monoclinic Si$_{6}$C$_{5}$Ge in Cm, No. 8, Ga$_\text{Si}$ (site 2 of 6), 5.56% Ga-doped
functional: DFT (r2SCAN)
DOS near E$_{F}$ (about ±0.4 eV): 0.054 states/eV per atom

NbMo2TaS8 in P-6m2, neutral S-on-Mo antisite, 36-atom cell
functional: PBE+D3(BJ)
DOS near E$_{F}$ (about ±0.4 eV): 0.414 states/eV per atom

tetragonal NaLi$_{2}$TlTe$_{3}$ in P4/mmm, No. 123
functional: DFT (r2SCAN)
remark: doubtful
DOS near E$_{F}$ (about ±0.4 eV): 0.371 states/eV per atom

germanium, As$_\text{Ge}$, 3.12% As-doped
functional: DFT (r2SCAN)
DOS near E$_{F}$ (about ±0.4 eV): 0.178 states/eV per atom